Compound, Space group, System, Method, Remark, Result
2H-tungsten diselenide, -, "(N_Se + Ta_W) complex, 2H polytype, at the measured lattice, charge -1, Cs symmetry, local vibrational mode: the 3rd highest of 4", r2SCAN, -, wave number within the harmonic approximation 552 1/cm; localised-mode wavenumber in the harmonic approximation for ¹⁵N rather than ¹⁴N on the defect's N site 533 1/cm
a-SiO2, -, "reaction Si-O + H2 → Si-H + H-O of one molecule with one Si-O bond, one representative site, d(Si–O) = 1.63 Å, ∠Si–O–Si = 128°, attacked Si bound to 4 O, leaving O to 2 Si", rev-vdW-DF2 on r²SCAN+rVV10 geometries, the same calculation in r2SCAN+rVV10 missed its lab check on reaction energies; a learned potential made the glass, reaction energy relative to the gas-phase molecule and the pristine glass (negative = exothermic) 1.57 eV
single Hf adatom on a free-standing pristine 1H-MoS2 monolayer, -, -, HSE06+rVV10 on r²SCAN+rVV10 geometries, the same calculation in r2SCAN+rVV10 missed its lab check; a lower state that displaces an atom of the sheet isn't counted, "binding energy at the most stable site, relative to the free atom (positive = bound) 2.93 eV"
isolated F⁰–Se⁰ atom pair, -, "lowest electronic state found, interaction energy divided by the bare nuclear Coulomb repulsion", scalar-relativistic r²SCAN, not checked against measurements, screening function χ at an internuclear separation of 1 Å 0.00880; screening function χ at an internuclear separation of 1.1 Å 0.00502; screening function χ at an internuclear separation of 1.2 Å 0.00254; screening function χ at an internuclear separation of 1.3 Å 0.000924; screening function χ at an internuclear separation of 1.4 Å -0.000114; screening function χ at an internuclear separation of 1.5 Å -0.000764
BaAg2Ge2, I4/mmm, r2SCAN structure, PBEsol, -, ρλ along the a axis at constant λ 18.5 ×10⁻¹⁶ Ω m²; ρλ along the c axis at constant λ 11.1 ×10⁻¹⁶ Ω m²; resistivity-mean free path product ρλ in the constant-λ approximation (from the orientationally averaged conductivity) 15.2 ×10⁻¹⁶ Ω m²
gaseous SnClBr2, -, name: dibromochlorotin, ωB97M-V without VV10//ωB97X-D3(BJ), -, magnitude of the dipole moment 1.80 D
polar orthorhombic (Pca21) Hf0.5Zr0.5O2 with Ca on 3.12% of the cation sites and compensating vacancies on 1.56% of the O sites, -, "(111) film at -2% biaxial strain, one quasi-random Zr16Hf15CaO63 cell", r²SCAN+rVV10, -, ρ 8.167 g/cm³; effective polar optical phonon frequency 314 1/cm
"Ca and Sn co-doped wurtzite GaN (12.5% and 12.5% of cation sites, respectively)", -, "relaxed lattice parameters and positions (zero stress), one Ga36Ca6Sn6N48 SQS, no configurational averaging", PBEsol, "not checked against measurements; the gap is narrow, which makes responses unsure", longitudinal wave velocity along the c axis at constant electric displacement 6.94 km/s
gas-phase reaction SiCl3CH3 → CH3 + SiCl3, -, -, ωB97M-V//PBE0-D3(BJ), not checked against measurements, molar reaction enthalpy at 298 K 400.9 kJ/mol
gas-phase dissociative electron attachment e⁻ + SiCl(OMe) → SiCl⁻ + OCH3, -, -, CCSD(T)//ωB97X-D3(BJ), not checked against measurements, thermochemical threshold Eth(0 K) 3.61 eV
wurtzite Al0.83Sc0.17N doped with 16.7% Lu on the cation sites, -, "cell relaxed to zero stress, single Al32Sc8Lu8N48 SQS, all units switched together via the layered hexagonal phase", r²SCAN+rVV10, this method missed its lab check; real films switch at far lower fields, "Ec,int from the path's maximum slope, forward direction 16.4 MV/cm; backward intrinsic coercive field (maximum-slope estimate from the switching path) 17.9 MV/cm"
clean (0001) surface of ruthenium, -, "reaction Ru(dmbd)(CO)3 → Ru(dmbd)(CO)2* + CO* (Ru(dmbd)(CO)3 = tricarbonyl(2,3-dimethylbutadiene)ruthenium) at a full inhibitor layer of (dimethylamino)trimethylsilane (bound by SiMe3(NMe2) → SiC5H14N* + ½ H2; 1.9 per nm²), simulation cell cross-section 1.57 nm²", rev-vdW-DF2//r²SCAN+rVV10, "not checked against measurements; from a constrained structure, not a true saddle; the inhibitors move aside, over an unknown barrier; the top may be a constrained point on the way into the layer", transition-state energy relative to the separated reactants 0.98 eV
"AlN(10-10), with one NH2 on each top Al and one H on each top N, after replacing 1.1 NH2 per nm² by F", -, "reaction NH2(surface) + 1/2 F2(g) → F(surface) + 1/2 N2(g) + H2(g), 0.93 nm^2 surface supercell", r²SCAN+rVV10, not checked against measurements, average reaction energy from zero to this coverage -3.26 eV
gas-phase oxidative addition of SiH4 to Rh(acac)(CO) to give RhH(SiH3)(acac)(CO), -, acac: acetylacetonate, collision theory for hard spheres 5 Å across, "not checked against measurements; no saddle was found, and the real rate may be far lower; may be far slower at low pressure", common logarithm of an upper bound on the second-order rate coefficient in cm³ molecule⁻¹ s⁻¹ at 100 °C in the infinite-pressure limit -9.4; common logarithm of an upper bound on the second-order rate coefficient in cm³ molecule⁻¹ s⁻¹ at 200 °C in the infinite-pressure limit -9.3; common logarithm of an upper bound on the second-order rate coefficient in cm³ molecule⁻¹ s⁻¹ at 300 °C in the infinite-pressure limit -9.3; common logarithm of an upper bound on the second-order rate coefficient in cm³ molecule⁻¹ s⁻¹ at 400 °C in the infinite-pressure limit -9.3
low-density a-InGaZnO4 model with ρ = 4.75 g·cm⁻³, -, "In atom (neighbours O at 2.05, 2.06, 2.19, 2.25 and 2.31 Å; nearest metal In at 3.20 Å; 2.76 Å from the defect) at interstitial H (charge +1; as a hydroxyl; nearest metals In at 2.8 Å, In at 2.8 Å, Ga at 2.8 Å, In at 2.9 Å and Ga at 2.9 Å)", HSE06 on r²SCAN geometries, "such values missed their lab check, which had only other elements; a learned potential made the glass", C_Q(¹¹⁵In) -350 MHz; quadrupolar asymmetry parameter ηQ 0.62
third transition state in the aqueous cleavage of the Hf-O bond of Hf(OH)3-OHf(OH)3 (a cluster model of HfO2) by H2O2 (keeping its O-O bond), -, "3 further explicit waters, etchant at 1 mol/L, a path on which the metal first binds the new group; at this point: Hf-O forms and 2 H transfers", ωB97M-V/SMD//B3LYP-D4, -, Wiberg index of the scissile Hf–O bond to the leaving group 0.48; central Hf atomic charge (IAO) 1.71 e; IAO charge on the leaving O -0.81 e; Hf-O WBO (bond being formed) 0.48
HBr on the (110) surface of molybdenum precovered with 8.0 nitrogen atoms per nm², -, cell cross-section 1.12 nm^2, rev-vdW-DF2, -, Br-H bond length of the adsorbed species 1.45 Å
regular Si-O bond near the interface of HfO2/SiO2 on Si0.75Ge0.25(001) strained to Si, -, "0.5 Å into the amorphous SiO2 from interface 1, the upper (001) face of Si0.75Ge0.25 against SiO2, total charge 0, reaction: Si-O + H2O → Si-OH + H-O", HISS, one path at one site in one model; may include a change elsewhere in the stack; the end differs between HSE06 and r2SCAN; not checked against measurements, "reverse activation energy 1.21 eV; reaction energy, ΔE 1.63 eV"
MgO (magnesia), Fm-3m, "Li_i defect, defects of charge +1 at 1 × 10²⁰ cm⁻³, no scattering by free electrons or holes", r²SCAN + T-matrix and Boltzmann transport, this method missed its lab check on dopants that give free carriers; the defect's scattering is probably a little low, loss of lattice thermal conductivity (LTC) at room temperature 20 %; 300 K thermal resistivity rise due to defects 4.8 m K/kW
O on Se's site in free-standing monolayer SnSe (puckered), -, -, r²SCAN+rVV10, not checked against measurements, neutral-state formation energy with gaseous O2 and solid selenium as the reference phases -1.38 eV
I⁺ fragment ion production via e⁻ + SiHClI → SiHCl + I⁺ + 2e⁻ in the gas phase, -, -, B2GP-PLYP-D3(BJ)//ωB97X-D3(BJ), not checked against measurements, thermochemical threshold Eth(0 K) 12.23 eV
an isolated pair of neutral Na and Co atoms, -, "lowest electronic state found, positive if the Co end is positive", scalar-relativistic r²SCAN, -, dipole moment with the atoms 0.15 Å apart -1.61 D; dipole moment with the atoms 0.2 Å apart -1.11 D; dipole moment with the atoms 0.25 Å apart -0.78 D; dipole moment with the atoms 0.3 Å apart 1.13 D; dipole moment with the atoms 0.35 Å apart 2.78 D; dipole moment with the atoms 0.4 Å apart 2.00 D
gaseous InMe(NiPr2), -, name: (diisopropylamido)(methyl)indium, binary-encounter-Bethe (BEB) theory on Hartree-Fock orbitals with an ωB97M-V threshold, not checked against measurements, "kiz (Maxwellian, Te = 2 eV) 1.1e-15 m³/s; kiz (Maxwellian, Te = 3 eV) 6.4e-15 m³/s; kiz (Maxwellian, Te = 5 eV) 3.5e-14 m³/s; kiz (Maxwellian, Te = 10 eV) 1.7e-13 m³/s"
a Ga vacancy near the interface of Al2O3 on GaN(0001), -, "3.4 Å into the GaN from interface 1, the Ga face, (0001), of GaN against Al2O3, at a site bonded to 4 N", HSE06, one site in one model; a metastable level; not converged with the cell's size; this method missed its lab check; includes rebonding, "optical (vertical) defect level for charge -2 → -3, referenced to the valence band edge of GaN 2.97 eV; structural relaxation energy after vertical charging, q = -2 to q = -3 1.37 eV; optical (vertical) defect level for charge -3 → -2, referenced to the valence band edge of GaN 1.56 eV; structural relaxation energy after vertical charging, q = -3 to q = -2 0.05 eV; ΔQ = (Σ mi ΔR_i²)^½ between charge states -2 and -3 6.3 amu^½ Å"